We ran PBEsol on the AlFe5Si4(1 1 0) surface (P4/mmm, no. 123) (7.8 Å slab) and found that its vacuum work function is 5.0 eV.

When the B2CaCo2N(1 0 0) surface (I4/mmm, no. 139) (5.1 Å slab) is calculated with r2SCAN, the vacuum work function is 3.9 eV.

When the AuSi2Y2(1 0 0) surface (P4/mbm, no. 127) (10.2 Å slab) is calculated with LDA, the vacuum work function is 3.0 eV.

When the Nb5V(1 1 0) surface (C2/m, no. 12) (12.2 Å slab) is calculated with r2SCAN, the vacuum work function is 3.6 eV.

We ran BEEF-vdW on a (110)-oriented film of Ag5La4Sr (t ≈ 8 Å, outermost Ag atoms replaced with Zn) and found that its vacuum work function is 3.2 eV.

We ran HSE06 on the (100) surface of CoIn2 (Fddd) (6.4 Å film) and found that its vacuum work function is 4.0 eV.

When the Pd2SnY(10-10) surface (P63/mmc, no. 194) (3.9 Å slab) is calculated with r2SCAN, the vacuum work function is 3.6 eV.

We ran PBEsol on the Al3V2(1 1 0) surface (P4132, no. 213) (9.4 Å slab) and found that its vacuum work function is 4.3 eV.